Computed values

ωB97M-V/SMD//B3LYP-D4 gives Si–Ge bond oxidation by peracetic acid in water (SiH(SiH<sub>3</sub>)<sub>2</sub>–GeH<sub>3</sub> cluster model of SiGe) (microsolvated by 3 additional waters, 1 mol/L etchant, concerted oxidation) (remark: this method missed its lab check; the change with temperature is unreliable; ωB97M-V's barriers for Ge and SiGe are far above those from measured etch rates) a Gibbs energy barrier at 80 °C (largest rise from the reactants or any minimum reached first) of 137.0 kJ/mol and a log10 of the Eyring rate per bond in s⁻¹ (80 °C, 1 mol/L of etchant) of -7.4. LDA gives polar orthorhombic (Pca21) HfO2 with Zr on 50% of the cation sites, with the dopants filling adjacent cation planes in turn, normal to the polar phase's c axis (stress-free, Hf16Zr16O64 cell, single domain, axis 1 the long one and 3 along the polarization as counted from fluorite) (remark: not checked against measurements) an elastic constant C11 of 419 GPa, an elastic constant C22 of 407 GPa, an elastic constant C33 of 388 GPa, an elastic constant C23 of 137 GPa, an elastic constant C13 of 133 GPa and an elastic constant C12 of 171 GPa. LAK on r²SCAN geometries predicts that an In atom (bonded to 5 O at 2.02 to 2.23 Å) in amorphous 4:2:3 indium-gallium-zinc oxide (defect-free quenched configuration #5) (remark: such values missed their lab check, which had only other elements; a learned potential made the glass) has a quadrupole coupling C_Q of ¹¹⁵In of -236 MHz. PBE0-D3(BJ)/SMD//B3LYP-D4 with no outer waters predicts that the aqueous conversion of [Ce(OH)3(H2O)4]⁺ (pentagonal bipyramidal, singlet) to [Ce(OH)3(H2O)3]⁺ (octahedral, singlet) (reaction balanced with liquid water) (remark: not checked against measurements) has a standard Gibbs energy change at 25 °C of -6.0 kJ/mol. r²SCAN predicts that B incorporated interstitially at the interface of a commensurate heterostructure of tetragonal MoSi<sub>2</sub>(110) and Ta-terminated WC-type TaN(0001) (areal solute density 1/0.71 nm⁻², commensurate 4:9 surface cells, θ = 0.1°, ε(TaN) = 2.8%, 2.5%) (remark: not checked against measurements; an idealized interface, with no sites tried inside the TaN; the host has moments that may be an artifact; the conductor would break within itself first) has a free-surface segregation energy from an interstitial site in bulk MoSi2 (negative if bound) (solute on the TaN fracture surface) of -2.87 eV. binary-encounter-Bethe (BEB) theory on Hartree-Fock orbitals with an ωB97M-V threshold predicts that gaseous IrI(CO)2 (name: dicarbonyliodoiridium) (remark: not checked against measurements; Hartree-Fock's electronic state may differ from DFT's) has an electron-impact ionization rate coefficient (Maxwellian electrons, kT = 2 eV) of 5.4e-16 m³/s, an electron-impact ionization rate coefficient (Maxwellian electrons, kT = 3 eV) of 3.9e-15 m³/s, an electron-impact ionization rate coefficient (Maxwellian electrons, kT = 5 eV) of 2.3e-14 m³/s and an electron-impact ionization rate coefficient (Maxwellian electrons, kT = 10 eV) of 1.1e-13 m³/s. RPBE on r²SCAN+rVV10 geometries gives single Sr atom on freestanding graphene with a V3 defect (remark: the same calculation in r2SCAN+rVV10 missed its lab check; the saddle is unconfirmed) an energy relative to the free atom (at the transition state for passing through) of -0.30 eV and an energy relative to an adatom on the pristine sheet (at the transition state for passing through) of 0.06 eV. B2GP-PLYP-D3(BJ)//ωB97X-D3(BJ) gives the gas-phase dissociation Hacnac → acnac + H (parent molecule: 4-methylamino-3-penten-2-one, acnac: the neutral radical of the 4-methylamino-3-penten-2-onato ligand) (remark: not checked against measurements) a bond dissociation energy at 0 K of 4.12 eV.